formula  case  theory  remark  kt² [%]
wz-AlN:Mg,Zr with 16.7% Mg and 16.7% Zr as percentages of all cation sites  fully relaxed, single Al32Mg8Zr8N48 SQS  DFT-PBEsol  the same calculation in r2SCAN+rVV10 missed its lab check  19.7
wz-GaN:Li,Zr with 2.08% Li and 4.17% Zr as percentages of all cation sites  fully relaxed, single Ga45Zr2LiN48 SQS  DFT-HSE06  not checked against measurements  2.4
lanthanum-doped wurtzite Al0.83Sc0.17N (2.08% of cation sites)  fully relaxed, single Al39Sc8LaN48 SQS  DFT (LDA)  the same calculation in r2SCAN+rVV10 missed its lab check  14.4
lutetium-doped wurtzite GaN (4.17% of cation sites)  fully relaxed, single Ga46Lu2N48 SQS  DFT (LDA)  not checked against measurements  2.1